tetragonal Ni<sub>2</sub>AuAl<sub>3</sub> (P4/mmm) by r²SCAN => mean atoms-in-molecules (AIM) charge on Ni -1.94 e, mean atoms-in-molecules (AIM) charge on Au -1.49 e, mean atoms-in-molecules (AIM) charge on Al 1.79 e
Tm5NiPb3 (P63/mcm) by r²SCAN => mean atoms-in-molecules (AIM) charge on Tm 1.44 e, mean atoms-in-molecules (AIM) charge on Ni -1.61 e, mean atoms-in-molecules (AIM) charge on Pb -1.86 e
Zr2Ir2Au (P4/mbm) by r²SCAN => mean atoms-in-molecules (AIM) charge on Zr 1.77 e, mean atoms-in-molecules (AIM) charge on Ir -1.47 e, mean atoms-in-molecules (AIM) charge on Au -0.60 e
tetragonal Ba<sub>2</sub>NiAsN (P4/mmm) by r²SCAN => mean atoms-in-molecules (AIM) charge on Ba 1.31 e, mean atoms-in-molecules (AIM) charge on Ni 0.19 e, mean atoms-in-molecules (AIM) charge on As -1.42 e, mean atoms-in-molecules (AIM) charge on N -1.39 e
rhombohedral MnTi<sub>3</sub>Te<sub>6</sub> (R-3) by r²SCAN => mean atoms-in-molecules (AIM) charge on Mn 0.96 e, mean atoms-in-molecules (AIM) charge on Ti 1.46 e, mean atoms-in-molecules (AIM) charge on Te -0.89 e
monoclinic Ba<sub>3</sub>Cu<sub>4</sub>Si<sub>2</sub> (C2/m) by r²SCAN => mean atoms-in-molecules (AIM) charge on Ba 1.13 e, mean atoms-in-molecules (AIM) charge on Cu -0.53 e, mean atoms-in-molecules (AIM) charge on Si -0.64 e
tetragonal Y<sub>5</sub>GaTe<sub>4</sub> (I4/m) by r2SCAN+rVV10 => mean atoms-in-molecules (AIM) charge on Y 1.65 e, mean atoms-in-molecules (AIM) charge on Ga -2.22 e, mean atoms-in-molecules (AIM) charge on Te -1.51 e
Fr2AuSbCl6 (Fm-3m) by r2SCAN+rVV10 => mean atoms-in-molecules (AIM) charge on Fr 0.89 e, mean atoms-in-molecules (AIM) charge on Au 0.51 e, mean atoms-in-molecules (AIM) charge on Sb 1.60 e, mean atoms-in-molecules (AIM) charge on Cl -0.65 e